First-principles data

- monoclinic HfO2, lithium interstitial neighboring lanthanum on the hafnium site: PBE0 (remark: the host may rearrange around La_Hf(+1)) association energy (La_Hf (q = +1) + Li_i (q = +1) ⇌ (La_Hf–Li_i) (q = +2), energy released on pairing) 0.06 eV